trigonal CdHgZnS₃ [#156], under +6.75% shear between [11̄00] and [112̄0] / r2SCAN+D4 / computed electronic band gap 0.85 eV
rhombohedral Al₂PAs [#160], under uniaxial strain of +3% in the [0001] direction, other dimensions fixed / HSE06@PBE / computed electronic band gap 2.03 eV
tetragonal KBiTi₂O₆ [#123] / HSE / computed electronic band gap 3.29 eV; vs experiment: K0.5Bi0.5TiO3 (alloy, P4mm): optical gap 3.01 eV (ceramic, direct, (αhν)^2 plot, UV-visible Tauc plot)
PbSi3C4 [Pmm2], on the lattice of SnSi3C4 / GGA-PBEsol / computed electronic band gap 0.79 eV
trigonal Mg₄Se₃Te [#156], [11̄00] axis strained uniaxially by +0.8% / HSE06@PBE / computed electronic band gap 2.44 eV
tetragonal MgTaNbO₆ [#113], [001] axis strained uniaxially by -1.6% / HSE06@PBE / computed electronic band gap 4.36 eV
rhombohedral Ga₅AlP₂As₄ [#146], at 4 GPa / HSE06@PBE / computed electronic band gap 1.82 eV
rhombohedral InGa₄P₂Sb₃ [#160] / r2SCAN+rVV10 / computed electronic band gap 0.00 eV
HfZrFe2Al2 [P-62m] / GGA-PBEsol / computed electronic band gap 0.00 eV
orthorhombic copper silver selenide (AgCuSe) [#63], at 10 GPa / DFT-LDA / computed electronic band gap 0.00 eV
SnGeSeTe [R3m] / HSE06@PBE / computed electronic band gap 0.49 eV
zinc-blende AlP [F-43m], +1.5% shear strain between [110] and [001] / GGA-PBEsol / computed electronic band gap 1.38 eV; vs experiment: unstrained AlP (zincblende, F-43m): band gap 2.45 eV (298 K, indirect)